When rhombohedral ScCr(BO<sub>3</sub>)<sub>2</sub> (space group R-3) is calculated with r2SCAN+U, the formation energy is -3.0 eV/atom.

We ran r2SCAN+rVV10 on rhombohedral InSn<sub>4</sub>Te<sub>5</sub> (space group R-3m) and found that its calculated band gap is 0.0 eV.

When monoclinic Hf<sub>2</sub>GaSi (space group P2<sub>1</sub>/m) is calculated with DFT (r2SCAN), the bulk modulus K is 145 GPa.

When the (111) surface plane of CaF2-type PtAl<sub>2</sub> is calculated with RPBE, the DFT-RPBE adsorption energy E<sub>ads</sub> of H is -0.08 eV, the E<sub>ads</sub> of CO (RPBE) is -0.46 eV and the ΔE(*H) − ΔE(*CO) (GGA-RPBE) is 0.38 eV.

We ran r2SCAN+U on triclinic Ga<sub>7</sub>Ti<sub>8</sub>VF<sub>48</sub> (space group P-1) and found that its mean atomic volume is 13 A^3/atom.

We ran DFT (r2SCAN) on ThAl4C4 (space group P-3m1) and found that its mean atomic volume is 13 A^3/atom.

We ran DFT (r2SCAN) on monoclinic Cu<sub>2</sub>ZnGeTe<sub>3</sub>S (space group Cm) and found that its mass density is 5.69 g/cm^3, its E<sub>hull</sub> (compound itself excluded from the hull) is 60 meV atom⁻¹ and its cohesive energy E<sub>c</sub> is 3.15 eV/atom.

When tetragonal Zr<sub>2</sub>V<sub>6</sub>Sb<sub>9</sub> (space group P4/nmm) is calculated with DFT (r2SCAN), the bulk modulus K is 80 GPa.

When LiPt3 (space group Pm-3m) is calculated with DFT (r2SCAN), the formation energy is -0.5 eV/atom.

We ran the study of a defect (r2SCAN+rVV10, against HSE06's band edges) on a N substitutional on Se in monoclinic Ag<sub>2</sub>CdSiSe<sub>3</sub>S (space group Cm) and found that its defect formation enthalpy at mid-gap E<sub>F</sub> under the growth conditions most favourable to the defect is 2.58 eV.

When rhombohedral Cd<sub>5</sub>SeS<sub>4</sub> (space group R3m) is calculated with HSE06+D3, the calculated smallest direct band-gap energy E<sub>g</sub>,dir is 1.77 eV, the calculated band gap with SOC is 1.64 eV, the mass density is 5.08 g/cm^3 and the E<sub>hull</sub> (compound itself excluded from the hull) is 6 meV atom⁻¹.

We ran the study of doping limits (r2SCAN, against HSE06's band edges) on cubic perovskite BaSnO<sub>3</sub> and found that its n-type dopability limit below the conduction-band minimum (CBM) is -1.69 eV, its p-type pinning level E<sub>pin</sub> − E<sub>VBM</sub> is 0.80 eV and its lesser of the p-type doping limit above E<sub>V</sub> and the n-type doping limit below E<sub>C</sub> is -1.69 eV.

We ran DFT (r2SCAN) on monoclinic PrGd<sub>7</sub>Mo<sub>12</sub>O<sub>48</sub> (space group Cm) (remark: 4f moments left out; the magnetic order is undecided) and found that its magnetization M is 0.1 Bohr magnetons per atom.

When the (211) surface of Eu3PbO (space group Pm-3m) is calculated with DFT (r2SCAN), the surface energy per unit area is 0.8 J m⁻².

We ran RPBE on the (103) surface plane of orthorhombic Ga<sub>2</sub>SbTe<sub>3</sub> (space group Immm) and found that its surface energy per unit area is 0.1 J m⁻².

When β-NaFeO2-type ZnGeN<sub>2</sub> is calculated with r2SCAN+rVV10, the formation energy is -0.4 eV/atom.